Calculated properties

r2SCAN+rVV10 gives monoclinic cobalt indium phosphide (Co3In3P4) [Pm, #6] (remark: the magnetic order is undecided) a magnetic moment of 0.04 μ_B/atom.

r2SCAN meta-GGA gives Nb4VN6 [P-6c2] a magnetic moment of 0.10 μ_B/atom.